Calculated properties

| Crystal | Space group | Case | Theory | Remark | Mean electron effective mass [electron masses] |
|---|---|---|---|---|---|
| neodymium oxybromide | Cmme, no. 67 | +1.5% [100] uniaxial strain | PBEsol | doubtful: the gap is so narrow that the bands may be inverted | 4.97 |
| Ba2OTe | R-3m, no. 166 | - | r2SCAN | - | 0.45 |